Computed values

Formula	Space group	Method	Remark	Result
Ba4Ti3O10	Fmm2	r2SCAN	signs depend on the cell's orientation	second-order nonlinear coefficient d33 12.9 pm/V; second-order nonlinear coefficient d32 6.56 pm/V; second-order nonlinear coefficient d31 2.91 pm/V
BiCuPtS3	P212121	r2SCAN	signs depend on the cell's orientation	second-order nonlinear coefficient d14 -113 pm/V
Bi2ZnPdO6	R3	r2SCAN	signs depend on the cell's orientation	second-order nonlinear coefficient d22 42.9 pm/V; second-order nonlinear coefficient d33 -29.7 pm/V; second-order nonlinear coefficient d11 8.71 pm/V; second-order nonlinear coefficient d31 -2.10 pm/V
ordered Hf0.5Ti0.5S3	Pm	r2SCAN	signs depend on the cell's orientation	second-order nonlinear coefficient d33 -32.0 pm/V; second-order nonlinear coefficient d32 24.2 pm/V; second-order nonlinear coefficient d31 13.5 pm/V; second-order nonlinear coefficient d11 -3.12 pm/V; second-order nonlinear coefficient d13 1.14 pm/V; second-order nonlinear coefficient d12 -0.87 pm/V
ZnAl2TeSe3	P1	r2SCAN	signs depend on the cell's orientation	second-order nonlinear coefficient d14 19.4 pm/V; second-order nonlinear coefficient d11 4.02 pm/V; second-order nonlinear coefficient d32 3.75 pm/V; second-order nonlinear coefficient d13 3.23 pm/V; second-order nonlinear coefficient d33 2.62 pm/V; second-order nonlinear coefficient d31 -2.02 pm/V
BaAg2SiSe4	I-42m	r2SCAN	signs depend on the cell's orientation	second-order nonlinear coefficient d14 -9.95 pm/V
Ca3Lu4O9	R3	r2SCAN	signs depend on the cell's orientation	second-order nonlinear coefficient d11 -1.96 pm/V; second-order nonlinear coefficient d22 -0.22 pm/V; second-order nonlinear coefficient d33 0.14 pm/V; second-order nonlinear coefficient d31 0.03 pm/V
GaPO3Se	P1	r2SCAN	signs depend on the cell's orientation	second-order nonlinear coefficient d22 -0.29 pm/V; second-order nonlinear coefficient d32 0.24 pm/V; second-order nonlinear coefficient d31 -0.24 pm/V; second-order nonlinear coefficient d23 0.22 pm/V
Ba2AgCuS2F2	P-4m2	r2SCAN	signs depend on the cell's orientation	second-order nonlinear coefficient d31 0.52 pm/V
ZnGa2Te2S2	P1	r2SCAN	signs depend on the cell's orientation	second-order nonlinear coefficient d14 -48.0 pm/V; second-order nonlinear coefficient d23 -21.0 pm/V; second-order nonlinear coefficient d32 13.7 pm/V; second-order nonlinear coefficient d22 -13.3 pm/V; second-order nonlinear coefficient d33 12.8 pm/V; second-order nonlinear coefficient d12 8.52 pm/V
Cu3TaTe3Se	R3m	r2SCAN	signs depend on the cell's orientation	second-order nonlinear coefficient d22 29.5 pm/V; second-order nonlinear coefficient d33 -14.3 pm/V; second-order nonlinear coefficient d31 6.66 pm/V
Zn3In2Te6	R3	r2SCAN	signs depend on the cell's orientation	second-order nonlinear coefficient d33 122 pm/V; second-order nonlinear coefficient d31 -31.0 pm/V; second-order nonlinear coefficient d11 14.1 pm/V; second-order nonlinear coefficient d22 -0.73 pm/V